Simulation summary

When a neutral Al-on-In antisite (Al_In) in AlGa3In4Se8 (#111) (32-atom simulation cell, with respect to the elemental phases) is calculated with LDA (remark: doubtful: it includes the strain energy of another functional's geometry), the E_f is 0.5 eV.

We ran HSE06 on HgCd4S2Se3 (#1) and found that its calculated widest gap in the density of states around EF is 1.281 eV and its calculated HOMO-LUMO energy gap ΔEHL is 1.281 eV.

When Si-site Ge (Ge_Si) in β-KSiH3 (1 of 8 replaced) is calculated with HSE06, the unit-cell edge length a is 8.855 Å, the b is 5.423 Å, the unit-cell parameter c is 6.879 Å, the average nearest-neighbor distance at the 3-coordinate dopant site is 1.608 Å and the change in cell volume per atom is 0.667 %.

We ran PBEsol on IrScO4(0 0 1) (#14) (7.0-Å-thick slab) and found that its work function φ is 5.7 eV.

We ran MACE-MPA-0 (machine-learned potential) on NiSrSi2(10-10) (#166) (4.5-Å-thick slab) and found that its E_surf is 1.0 J/m^2.

When neutral interstitial As (As_i) in In7PAs4Sb2 (#1) (28-atom simulation cell, with respect to the elemental phases) is calculated with HSE06 (remark: doubtful: it includes the strain energy of another functional's geometry), the E_f is 3.0 eV.

We ran r2SCAN on GaPd2La(11-20) (#194) (11.0-Å-thick slab) and found that its average nearest-neighbor distance is 2.689 Å, its extent of the slab's atomic coordinates along the surface normal is 8.882 Å and its minimum atomic pair distance r_min is 2.543 Å.

We ran PBEsol on PdTi2N (#194) and found that its elastic constant C33 is 385.2 GPa, its elastic constant C44 is 53.36 GPa, its VRH Poisson's ratio is 0.336, its speed of sound (longitudinal, polycrystalline) is 6.494 km s⁻¹, its S-wave velocity of the polycrystalline material is 3.225 km s⁻¹ and its Debye characteristic temperature from elastic data is 465.7 K.

When Mn substituting for W (6-fold site) in HfW2 (P63/mmc) (1 in 24) is calculated with PBEsol, the substitutional energy is -0.1 eV.

We ran PET-OMat-S (machine-learned potential) on AuPtW (#129) and found that its compression modulus is 196 GPa.

When RhIr2Mg6 (#164) is calculated with PBEsol, the density of states within about 0.2 eV of the Fermi energy is 0.322 states/eV per atom.

We ran N12 on Pd3Ti5(1 1 0) (#123) (8.2-Å-thick slab) (remark: doubtful: it includes the strain energy of another functional's geometry) and found that its E_surf is 2.1 J/m^2.